a-SiO2 with an OH site density of 4.1 sites/nm², bis(N,N'-diisopropylacetamidinato)cobalt adsorbed on a full inhibitor layer of (dimethylamino)trimethylsilane (bound by SiMe3(NMe2) + H* → SiC3H9* + C2H7N; 2.8 per nm²), 1.45 nm² cell by transition-state theory on HSE06-D3(BJ)//r2SCAN+rVV10 (remark: not checked against measurements; one patch of a glass that a learned potential made; the slab has a lower form; with estimated vibrations) => log10 of the rate constant of molecular desorption in s⁻¹ (150 °C) 11.0, log10 of the rate constant of molecular desorption in s⁻¹ (250 °C) 12.7
a-HfO2 with an OH site density of 6.7 sites/nm², reaction O-H* + Y(MeCp)3 → O-Y(MeCp)2* + MeCpH (Y(MeCp)3 = tris(methylcyclopentadienyl)yttrium) at a full inhibitor layer of aniline (bound by aniline + OH* → C6H6N* + H2O; 4.2 per nm²), less one molecule per cell,, 1.19 nm² cell by ωB97M-V//r2SCAN+rVV10 (remark: not checked against measurements; a surface atom is drawn up, over an unknown barrier; an unconfirmed saddle; one patch of a glass that a learned potential made) => transition-state energy (relative to the separated reactants) 1.42 eV, activation barrier (from the adsorbed state) 2.58 eV, shift of the transition-state energy by the inhibitor (inhibited less uninhibited surface, each at its best site) 2.16 eV
bare TiN(100) slab, reaction [C4H9S]* + CCTBA → [C4H9S]Co2(CO)5(C6H10)* + CO (CCTBA = dicobalt hexacarbonyl tert-butylacetylene) at a full inhibitor layer of butanethiol (bound by BuSH → C4H9S* + ½ H2; 5.6 per nm²), 1.78 nm² cell, gas at 10 Pa by transition-state theory on rev-vdW-DF2//r2SCAN+rVV10 (remark: not checked against measurements; from a constrained structure, not a true saddle; its electronic state is in doubt; the final products' energy is unknown; the reference layer relaxed to a lower form; with estimated vibrations) => log10 of the net rate per site in s⁻¹, ignoring competing reactions (150 °C) -75.6, log10 of the net rate per site in s⁻¹, ignoring competing reactions (250 °C) -61.6, log10 of the net rate per site in s⁻¹, ignoring competing reactions (350 °C) -52.0
clean W(110) surface, reaction [C4H10O3Si]H* + HfCp(NMe2)3 → [C4H10O3Si]Hf(C5H5)(NMe2)2* + HNMe2 (HfCp(NMe2)3 = (cyclopentadienyl)tris(dimethylamido)hafnium) at a full inhibitor layer of butyltrihydroxysilane (bound by Si(nBu)(OH)3 → SiC4H11O3* + ½ H2; 5.4 per nm²), less one molecule per cell,, 1.48 nm² cell, gas at 10 Pa by transition-state theory on r2SCAN+rVV10 (remark: not checked against measurements; an unconfirmed saddle; the reference layer relaxed to a lower form; with estimated vibrations) => Arrhenius activation energy of the reaction from the adsorbed state (250 °C) 1.57 eV, log10 of the prefactor of the reaction from the adsorbed state in s⁻¹ (250 °C) 8.2, log10 of the rate constant of the reaction from the adsorbed state in s⁻¹ (250 °C) -6.9, log10 of the reaction probability per collision (250 °C) -19.9
bare Ru(0001), reaction Ru(tmm)(CO)3 → C7H5O3Ru* + H* (by C-H scission; Ru(tmm)(CO)3 = tricarbonyl(trimethylenemethane)ruthenium) at a full inhibitor layer of diethyl sulfide (bound by Et2S → C2H5S* + C2H5*; 2.5 per nm²), 1.57 nm² cell by optB88-vdW//r2SCAN+rVV10 (remark: not checked against measurements; the inhibitors move aside, over an unknown barrier) => reaction energy (from the separated reactants to the adsorbed products) -0.82 eV